Task: estimate the DFT (PBEsol) result for GePtSi (Pmn21, no. 31).
Answer: bulk modulus 147 GPa

Task: estimate the MS-PBEl result for CuAl2-type NiTa2 (I4/mcm, no. 140).
Answer: density of states within about 0.2 eV of the Fermi level 0.962 states/eV per atom

Q: What does DFT (PBEsol) give for CaLaNS (R3m, no. 160)?
A: The shear modulus (Hill average) is 40.25 GPa, the Young's modulus (Hill average) is 104.5 GPa, the elastic constant C11 is 136.1 GPa, the elastic constant C12 is 72.43 GPa and the elastic constant C13 is 53.14 GPa.

Task: estimate the DFT (PBEsol) result for CaWO4 (calcium tungsten oxide) (I41/a, no. 88) (uniaxial [001] strain of +3%).
Answer: theoretical band gap 4.11 eV

Q: What does DFT (PBEsol) give for LiTiRhPb (F-43m)?
A: The bulk modulus is 129 GPa.

Q: What does DFT (PBEsol) give for Nb11Cu intermetallic (Immm, no. 71)?
A: The bulk modulus is 179 GPa.

Task: estimate the PBEsol+DMFT result for strontium copper chloride (SrCuCl4) (I4/mcm, no. 140) (remark: not the ground state).
Answer: largest lasting moment of a d shell in the paramagnet 0.907 μB and largest instantaneous moment of a d shell 0.957 μB

Task: estimate the DFT (PBEsol) result for Ta2WRh intermetallic (Fm-3m, no. 225) (remark: without LO-TO splitting).
Answer: highest zone-center phonon frequency 189 cm-1

Q: What does TASK give for ordered MgSe0.2Te0.8 (I-4m2, no. 119) ((001) biaxial strain, ε = -3%)?
A: The theoretical band gap is 4.12 eV.

Q: What does PET-OMat-S (machine-learned potential) give for Al4As4CdS (R3m, no. 160)?
A: The formation energy is -0.53 eV/atom.

Task: estimate the r2SCAN+D3(BJ) result for In2Sb2SeSTe4 (P2/m).
Answer: lowest optical phonon at the zone centre (negative if imaginary) -33.75 cm⁻¹

Q: What does PET-OMAD-S (machine-learned potential) give for CuInSTe (Cc, no. 9)?
A: The shear modulus (Hill average) is 20.92 GPa, the Young's modulus (Hill average) is 56.02 GPa, the highest zone-centre vibration of the computed cell is 295.6 cm⁻¹, the energy of mixing from CuInS2 and CuInTe2 in the I-42d structure is 17.30 meV/atom, the Poisson's ratio (Hill average) is 0.339 and the longitudinal speed of sound in a polycrystal is 3.899 km/s.